{"compound": "NiSi", "space_group": "Pnma", "system": "In on Si's site", "method": "PBEsol", "remark": "not checked against measurements", "formation energy relative to that of In's most stable site (extreme Ni-rich limit, where a native defect costs no energy) [eV]": 0.00, "formation energy relative to that of In's most stable site (extreme Si-rich limit, where a native defect costs no energy) [eV]": 0.19, "formation energy relative to that of In's most stable site (chemical potentials midway between their two extremes) [eV]": 0.00}